Calculated properties

At the ωB97X-D3(BJ) level, the gas-phase protolysis WF6 + (CH3)3CNH2 → W((CH3)3CNH)F5 + HF shows an entropy of activation at 298 K and 1 bar (singlet pathway, from separated reactants) of -176.4 J/(mol K) and a zero-point energy correction to the activation enthalpy from separated reactants (singlet pathway) of 1.3 kJ/mol.
At the BEEF-vdW on rescaled rev-vdW-DF2 geometries level, outward C diffusion at Ru(10-10) (C_sub → C_ads at 1.4 atoms nm⁻², minimum-energy sites, subsurface site taken within the first 2.15 Å) (remark: a lower route may have been missed) shows an overall electronic energy barrier (w/o ZPVE) of 0.19 eV.
At the r²SCAN on HSE06 geometries level, the vacancy-O pair (Va_Ga–O_As) in ZB GaAs (charge 0, spin 1, about Cs symmetry, nucleus: As with 4 Ga at 2.45 to 2.48 Å, 4.13 Å from the atom with the most spin, mean of 2 alike) (remark: the isotropic part lacks core polarization; in a test radical the isotropic part was over 25% off the all-electron value) shows an isotropic part of the ⁷⁵As hyperfine interaction of 14.9 MHz and a b(⁷⁵As) (anisotropic hf term, A∥ = a + 2b) of 7.60 MHz.
According to rev-vdW-DF2//r²SCAN+rVV10, the reaction SiH2(g) + H* → SiH3* (insertion in a surface bond) at a surface Si atom at a step's edge on H-terminated 4H-SiC(000-1) with bilayer steps (surface supercell of 2.62 nm²) (remark: not checked against measurements; a structure isn't fully relaxed) has a TS energy vs. separated reactants of -0.84 eV.
According to r²SCAN+rVV10, the reaction N(surface) + 3 HCl(g) → 3 Cl(surface) + NH3(g) on reconstructed clean β-Si3N4(0001) surface after replacement of 2.0 N atoms per nm² with 3 Cl each (cell area 1.50 nm²) (remark: not checked against measurements; a rebuilt layer, which a real surface needn't reach; its edge-sharing tetrahedra may be unusually reactive) has a mean energy of reaction for building up this coverage from zero of -7.60 eV and a coverage-averaged reaction energy, 1.3 nm⁻² → this coverage of -8.01 eV.
At the r²SCAN+rVV10 level, the reaction ZrCp(NMe2)3 → Zr(C5H5)(NMe2)2* + NMe2* (ZrCp(NMe2)3 = (cyclopentadienyl)tris(dimethylamido)zirconium) on amorphous HfO2 surface with an OH density of 6.7 nm⁻² (supercell area of 1.19 nm²) (remark: one patch of a glass that a learned potential made; the saddle may be that of another motion) shows a q_B(reacting Hf, TS) from Bader charge analysis of 2.68 e, a q_B(reacting O, TS) from Bader charge analysis of -1.35 e, a q_B(reacting Zr, TS) from Bader charge analysis of 2.35 e and a q_B(reacting N, TS) from Bader charge analysis of -1.23 e.
At the ωB97M-V//ωB97X-D3(BJ) level, the gas-phase dissociation Si(OH)(OtBu)2⁺ → Si(OtBu)2 + OH⁺ (remark: not checked against measurements) shows a dissociation energy D_0 of 10.66 eV.
At the r²SCAN-D4//PBE0-D3(BJ) level, the gas-phase reaction ZnMe(OH) → Zn(OH) + Me (remark: the same calculation in ωB97M-V missed its lab check) shows an enthalpy of bond dissociation at 298 K of 297.4 kJ/mol.
At the r²SCAN ΔSCF level, B on Ge's site next to interstitial F in diamond-cubic Ge [Fd-3m] (at the measured lattice, charge 0, atom: B with 1 F at 1.50 Å and 3 Ge at 2.13 to 2.14 Å, part of the defect) (remark: such values missed their lab check, which had only other elements; one k-point can split like atoms by about 0.3 eV) shows a B 1s core-level shift with respect to B_Ge in the -1 charge state of 1.41 eV, a B 1s initial-state CLS vs. B_Ge (q = -1) of 1.08 eV and a final-state component of the B 1s CLS (vs. B_Ge with q = -1) of 0.33 eV.
According to PBEsol on r²SCAN+rVV10 geometries, 180° domain wall on (010) in ferroelectric orthorhombic Pca2_1 Hf0.5Zr0.5O2 with H substituted for O at the wall (tetragonal mode preserved across the wall, polar layers in registry, layered cation order along c, q = +1, defect at (0.25, 0.75, 0.25) in the nonpolar parent cell, 3-fold coordinated O site, one defect per 53 Å² of wall, wall motion with O remaining in its cation tetrahedron) (remark: not checked against measurements) has a total barrier to moving the same area of domain wall with no defect present of 0.127 eV.
At the DFT (LDA) level, wurtzite-type GaN with neodymium substituted on 8.33% of the cation sites (stress-free, single Ga44Nd4N48 special quasirandom structure, collective polarization reversal through the hexagonal-BN-like intermediate) (remark: the same calculation in r2SCAN+rVV10 missed its lab check; real films switch at far lower fields) shows an E_c (intrinsic, max. path slope, forward) of 36.8 MV/cm and a theoretical intrinsic coercivity from the steepest slope of the polarization-reversal path, backward of 36.6 MV/cm.
At the one-shot HSE06 on r²SCAN+rVV10 orbitals and geometries level, anatase TiO2 (101) (bulk I41/amd, free-standing slab, 4 cation layers) ((2×1) cell, 2 H2O(ads)/39 Å² on each side) (remark: not checked against measurements; sensitive to the arrangement of H; the k-mesh can miss a band edge) shows an ionisation energy I (mean of top and bottom faces) of 7.28 eV.
At the r²SCAN-D4/SMD//B3LYP-D4 level, neutral aqueous hydrolysis of Ga(OH)2(H2O)–AsH2 (a cluster mimicking GaAs) at the Ga–As bond (1 further explicit water, in pure water, hydrolysis) (remark: this method missed its lab check; includes the metal's uptake of water; the metal may hold too few waters) shows a ΔG_RC relative to isolated reactants (T = 25 °C) of -3.9 kJ/mol, a Gibbs energy of the first transition state relative to the separated reactants (3 H transfers, 25 °C) of 60.1 kJ/mol, a free energy of the intermediate with respect to the isolated reactants at 25 °C (bond unbroken, no new group on the metal center except water) of 26.6 kJ/mol, a Gibbs energy of the second transition state relative to the separated reactants (Ga-O forms and Ga-As breaks, 25 °C) of 55.0 kJ/mol and a relative free energy of the product complex (PC) at 25 °C, with the sum of the isolated reactants set to zero of 12.4 kJ/mol.
At the HSE06-D3(BJ)//r²SCAN+rVV10 level, a full inhibitor layer of butanal (bound by butanal → C4H8O*) on amorphous Al2O3 surface with an OH density of 7.2 nm⁻² (surface cell area 1.11 nm², 4.5 molecules nm⁻²) (remark: r2SCAN+rVV10 missed its lab check on layers' densities and losses; one patch of a glass that a learned potential made; the slab has a lower form; this layer may not form) shows a mean ΔE_r per molecule of -0.82 eV and a reaction energy of putting back the most weakly held molecule of -1.16 eV.
At the TASK level, interstitial H near the interface of amorphous Al2O3 on amorphous InGa3Zn2O8 (5.7 Å into the amorphous Al2O3 from interface 2, bonded to 1 O at charge +1, bonded to 2 Al at charge -1) (remark: one site in one model; one charge is only metastable; its depth differs with its charge; the same calculation in HSE06 missed its lab check) shows a thermodynamic charge-state transition energy (+1/-1) measured from the valence band top of amorphous InGa3Zn2O8 of 3.08 eV.
According to harmonic transition-state theory on rev-vdW-DF2, the reaction Mo(N(CH3)2)2(NH)* → Mo(HN(CH3)2)(N(CH3)2)N* on Mo/N-terminated β-Mo2N(001) (remark: this method missed its lab check on barriers) has a log10(k_1/s⁻¹), forward step, T = 200 °C of -0.5, a log10(k_1/s⁻¹), forward step, T = 300 °C of 2.2, a log10(k_1/s⁻¹), forward step, T = 400 °C of 4.1 and a lg(k_rev/s⁻¹) at 300 °C of 5.1.
At the r²SCAN-D4/SMD//B3LYP-D4 level, H2SO4-induced splitting of Sn(OH)3-OSn(OH)3 (SnO2 model cluster) at its Sn–O bond under aqueous conditions (reactants plus 3 explicit H2O, preformed etchant complex conc. 1 M, incoming group attaches to the metal first) (remark: this method missed its lab check; includes the metal's uptake of water; the metal may hold too few waters; forms with a further bridge, which can be much lower, were left out) shows a ΔG_RC relative to isolated reactants (T = 25 °C) of -109.5 kJ/mol, a relative Gibbs energy of TS1 (Sn-O formation, 25 °C, separated reactants taken as zero) of -87.6 kJ/mol, a Gibbs free energy of the first intermediate (bond intact, new non-water ligand on the metal) relative to the separated reactants at 25 °C of -146.4 kJ/mol, a Gibbs free energy change at 25 °C from the separated reactants to the second intermediate, with the bond intact and a new non-water ligand on the metal center of -98.1 kJ/mol, a relative Gibbs energy of TS3 (Sn-O scission, 25 °C, separated reactants = 0) of -93.2 kJ/mol and a relative free energy of the product complex (PC) at 25 °C, with the sum of the isolated reactants set to zero of -99.1 kJ/mol.
According to DFT-HSE06, Mg in an interstitial position in cubic ZnSe (remark: a further charge may be stable; a lower state may be missing; this method missed its lab check) has a highest stable charge q of 2 e and a minimum stable charge state of 0.00 e.
According to r²SCAN+rVV10//rev-vdW-DF2, tmm adsorbed on Al-terminated θ-CuAl2(001) (tmm: trimethylenemethane) (remark: the same calculation in rev-vdW-DF2 missed its lab check) has a formation energy referenced to gas-phase CH4 and H2 of 2.70 eV.
According to RPBE//r²SCAN+rVV10, the reaction 1/2 H2(g) → H(surface) on initially clean Pt(111) after adsorption of 3.7 H atoms per nm² (cell area 0.80 nm²) (remark: r2SCAN+rVV10 missed its lab check; r2SCAN+rVV10's magnetism here may be an artefact) has a mean energy of reaction for building up this coverage from zero of -0.35 eV and a coverage-averaged reaction energy, 1.2 nm⁻² → this coverage of -0.32 eV.
At the DFT-r2SCAN level, P substituting for Ir at the Σ5 (310)[001] symmetric tilt grain boundary in IrAl with the CsCl structure (one Ir atom replaced by solute per 0.85 nm² of GB, 0.1 Å from the boundary plane) (remark: not checked against measurements; the solute relaxes over 1 Å off that site) shows an E_seg vs. substitutional solute in bulk IrAl (E_seg < 0: segregation favored) of -2.08 eV.
According to BEEF-vdW on rescaled rev-vdW-DF2 geometries, O in place of one Rh atom in the top plane of the Rh(110) surface (O relaxes off the site) (remark: the same calculation in rev-vdW-DF2 missed its lab check on pure metals) has an E_f(O_Rh) referenced to H2O(g) − H2(g) and solid Rh of 1.22 eV and a segregation energy ΔE_seg referenced to a like site 5.2 Å beneath the surface (negative values favour this site) of -2.26 eV.
According to rev-vdW-DF2, NH3 adsorbed on Mo(110) already carrying 2.9 (CH3)3CN adsorbates per square nanometre (A = 1.75 nm²) has a q_Bader(ads) of 0.05 e, a ΔΦ (after minus before adsorption) of -0.25 eV and a highest harmonic vibrational frequency of the adsorbate of 3435 cm-1.
At the DFT-PBEsol level, diffusion of the Co vacancy along the coincidence interface of Si-terminated CoSi2(111) with Si-terminated 3C-SiC(111) (matched at 9:13 surface cells, rotated by 13.9°, SiC strained by 1.5% and 1.5%) (remark: the same calculation in r2SCAN missed its lab check; an idealized interface) shows an E_segr vs the same defect in bulk CoSi2 (<0 = bound) of -0.81 eV.